Within optPBE-vdW, Cr4NiGaS8 (F-43m) is found to have a density of states N(E) averaged over approximately E_F ± 0.4 eV of 0.432 states/eV per atom, a spin polarisation of the electronic states near the Fermi level of 61.60 % and a largest local spin magnetic moment μ_spin of 2.706 μ_B.
Within GGA-PBEsol, neutral interstitial gallium (Ga_i) in SrAg2InGa (Imm2) (25-atom cell) is found to have a density of states N(E) averaged over approximately E_F ± 0.4 eV of 0.417 states/eV per atom.
Y4SnSiS2 (I-4m2) was studied in vdW-DF2, where its density of states N(E) averaged over approximately E_F ± 0.4 eV equals 0.257 states/eV per atom and its mixing energy relative to Y2SiS and Y2SnS in the I41/amd structure equals 19.61 meV atom⁻¹.
Within r²SCAN, an indium atom occupying a nickel lattice site (In_Ni) (site 2 of 2) in T′-La4Ni3O8 (1 in 6) is found to have a density of states N(E) averaged over approximately E_F ± 0.4 eV of 0.099 states/eV per atom, a spin polarisation of the electronic states near the Fermi level of -10.24 %, a net μ_spin per cell of 3.682 μ_B and a largest local spin magnetic moment μ_spin of 1.182 μ_B.
A germanium atom occupying an aluminum lattice site (Ge_Al) in ordered Mg3Ga0.5Al0.5 (P4/mmm) (1 in 4) was studied in HSE, where its density of states N(E) averaged over approximately E_F ± 0.4 eV equals 0.351 states/eV per atom.
Zr2Ir (I4/mcm) was studied in GGA-PBEsol, where its density of states N(E) averaged over approximately E_F ± 0.4 eV equals 1.126 states/eV per atom.
Sc5PBi2As2 (Imm2) was studied in GAM, where its density of states N(E) averaged over approximately E_F ± 0.4 eV equals 0.251 states/eV per atom.
A neutral Se vacancy in TaMoS3Se (R3m) (24-atom cell) was studied in vdW-DF3-opt1 (remark: doubtful: the cells may differ in a second way, such as a distortion that only some of them made, so their differences needn't come from the stated change), where its density of states N(E) averaged over approximately E_F ± 0.4 eV equals 0.472 states/eV per atom.
Within r²SCAN+rVV10, MgSc3Ni2 (P4/mmm) is found to have a density of states N(E) averaged over approximately E_F ± 0.4 eV of 0.708 states/eV per atom.
A scandium atom occupying a titanium lattice site (Sc_Ti) in TiNbGe (P4/nmm) (1 in 8) was studied in GGA-PBEsol, where its density of states N(E) averaged over approximately E_F ± 0.4 eV equals 0.679 states/eV per atom.
An antimony atom occupying a tantalum lattice site (Sb_Ta) (13-fold site) in Ta2Se (P4/nmm) (6.25% Sb) was studied in r²SCAN (remark: doubtful: the average over energy may be far from the value at the Fermi level itself, and can even change the other way), where its density of states N(E) averaged over approximately E_F ± 0.4 eV equals 0.428 states/eV per atom.
YB (R-3m) was studied in GGA-PBEsol, where its density of states N(E) averaged over approximately E_F ± 0.4 eV equals 0.719 states/eV per atom.
A neutral palladium monovacancy (V_Pd) (8-fold site) in LaPd4Zn (Cmmm) (36-atom cell) was studied in r²SCAN, where its density of states N(E) averaged over approximately E_F ± 0.4 eV equals 0.342 states/eV per atom.
Within HSE, Mg substituting for Sr in SrPtPd2As (C2/m) (1 in 6) is found to have a density of states N(E) averaged over approximately E_F ± 0.4 eV of 0.352 states/eV per atom.
A zirconium atom occupying a titanium lattice site (Zr_Ti) (site 2 of 4) in Ti7C3N4 (R-3m) (14.3% Zr) was studied in DFT-LDA, where its density of states N(E) averaged over approximately E_F ± 0.4 eV equals 0.325 states/eV per atom.
Within r²SCAN, a molybdenum atom occupying a titanium lattice site (Mo_Ti) (site 2 of 2) in Ti3GaO (Cmcm) (1 in 18) is found to have a density of states N(E) averaged over approximately E_F ± 0.4 eV of 0.599 states/eV per atom.
A lithium atom occupying a silver lattice site (Li_Ag) in AgZn7Ga4 (P-3m1) (1 in 4) was studied in r²SCAN+SOC, where its density of states N(E) averaged over approximately E_F ± 0.4 eV equals 0.261 states/eV per atom.
Within HISS, C substituting for N (next to 6 Nb) in HfTa2Nb3N6 (P-6m2) (1 in 24) is found to have a density of states N(E) averaged over approximately E_F ± 0.4 eV of 0.168 states/eV per atom.
Within r²SCAN, W substituting for V in B2 VRu (Pm-3m) (1 in 16) is found to have a density of states N(E) averaged over approximately E_F ± 0.4 eV of 1.293 states/eV per atom.
A neutral Ni vacancy in SrMg11Ni (C2/m) (52-atom cell) was studied in r²SCAN+rVV10, where its density of states N(E) averaged over approximately E_F ± 0.4 eV equals 0.509 states/eV per atom.
Within GAM, Ba3CaNi (R-3m) is found to have a density of states N(E) averaged over approximately E_F ± 0.4 eV of 0.939 states/eV per atom.
A neutral tantalum-on-iridium antisite (Ta_Ir) in L10 TaIr (32-atom cell) was studied in HSE, where its density of states N(E) averaged over approximately E_F ± 0.4 eV equals 0.512 states/eV per atom.
TiRuNiAl (F-43m) was studied in M11-L, where its density of states N(E) averaged over approximately E_F ± 0.4 eV equals 0.768 states/eV per atom.
ZrFe4P2 (P4_2/mnm) was studied in GGA-PBEsol, where its density of states N(E) averaged over approximately E_F ± 0.4 eV equals 1.095 states/eV per atom, its spin polarisation of the electronic states near the Fermi level equals -2.87 % and its largest local spin magnetic moment μ_spin equals 0.284 μ_B.
Within r²SCAN+rVV10, a neutral ruthenium-on-zirconium antisite (Ru_Zr) in Zr4Ru (I4/m) (25-atom cell) is found to have a density of states N(E) averaged over approximately E_F ± 0.4 eV of 0.940 states/eV per atom.
Within HSE, a nitrogen atom occupying a carbon lattice site (N_C) (site 5 of 7) in Ti3TaNb3C7 (R3m) (14.3% N) is found to have a density of states N(E) averaged over approximately E_F ± 0.4 eV of 0.245 states/eV per atom.
HfZr3CN3 (P4mm) was studied in GGA-PBEsol, where its density of states N(E) averaged over approximately E_F ± 0.4 eV equals 0.290 states/eV per atom.
TaAl7 (Fm-3m) was studied in HSE, where its density of states N(E) averaged over approximately E_F ± 0.4 eV equals 0.520 states/eV per atom.
Within v2-sregTM, a neutral niobium-on-titanium antisite (Nb_Ti) in TiTaNb2N4 (P4mm) (32-atom cell) is found to have a density of states N(E) averaged over approximately E_F ± 0.4 eV of 0.431 states/eV per atom.
Within HSE12s, Sr3MgY3S8 (R-3m) is found to have a density of states N(E) averaged over approximately E_F ± 0.4 eV of 0.184 states/eV per atom.
Ba3SnN (P6_3/mmc) was studied in HSE, where its density of states N(E) averaged over approximately E_F ± 0.4 eV equals 0.715 states/eV per atom.
A neutral germanium-on-aluminum antisite (Ge_Al) in BaAlGe (P6_3/mmc) (48-atom cell) was studied in r²SCAN, where its density of states N(E) averaged over approximately E_F ± 0.4 eV equals 0.433 states/eV per atom.